Calculated properties

LAK ΔSCF on r2SCAN geometries gives a Zn atom (neighbours O at 1.87, 1.94 and 1.96 Å; nearest metal Zn at 2.85 Å; 2.32 Å from the defect) at interstitial H (charge +1; as a hydroxyl; nearest metals Zn at 2.3 Å, Zn at 2.3 Å, Ga at 2.4 Å, Zn at 2.5 Å and Ga at 3.0 Å) in amorphous ternary oxide containing gallium and zinc in a mole ratio of 1 to 1 (remark: not checked against measurements; a learned potential made the glass; without the cell's charged background, about 0.2 eV higher per unit of positive charge) a zinc 2p core-level binding energy minus its mean value in the film without defects of 0.89 eV. r2SCAN ΔSCF predicts that a Zn atom (neighbours O at 1.83, 1.89 and 1.94 Å; nearest metal Zn at 2.65 Å; 2.32 Å from the defect) at an O vacancy (charge +2; the missing O was bonded to 2 In and 2 Zn; nearest metals Zn at 2.3 Å, Zn at 2.4 Å, In at 2.4 Å, In at 2.7 Å and Zn at 2.9 Å) in amorphous ternary oxide containing indium and zinc in a mole ratio of 1 to 5 (remark: not checked against measurements; a learned potential made the glass; without the cell's charged background, about 0.2 eV higher per unit of positive charge) has a zinc 2p core-level binding energy minus its mean value in the film without defects of 0.54 eV. LAK ΔSCF on r2SCAN geometries gives a Zn atom (neighbours O at 1.92, 2.00 and 2.01 Å; H at 1.56 Å; nearest metal In at 2.89 Å; 1.56 Å from the defect) at interstitial H (charge -1; as H on metal; nearest metals Zn at 1.6 Å, In at 2.0 Å, Zn at 2.4 Å, Zn at 2.6 Å and Zn at 3.2 Å) in amorphous multicomponent oxide with In, Ga and Zn cations in a mole ratio of 5:1:6 (remark: not checked against measurements; a learned potential made the glass; usually not the lowest form at this charge; includes a lasting rearrangement of the glass; without the cell's charged background, about 0.2 eV higher per unit of positive charge) a zinc 2p core-level binding energy minus its mean value in the film without defects of 0.30 eV. LAK ΔSCF on r2SCAN geometries gives a Zn atom (neighbours O at 1.91, 1.97, 2.00 and 2.07 Å; nearest metal Zn at 2.92 Å; 2.37 Å from the defect) at interstitial H (charge +1; as a hydroxyl; nearest metals Zn at 2.4 Å, Zn at 2.4 Å, In at 2.5 Å, In at 2.6 Å and Ga at 2.7 Å) in amorphous multicomponent oxide with In, Ga and Zn cations in a mole ratio of 2:1:2 (remark: not checked against measurements; a learned potential made the glass; without the cell's charged background, about 0.2 eV higher per unit of positive charge) a zinc 2p core-level binding energy minus its mean value in the film without defects of 0.53 eV.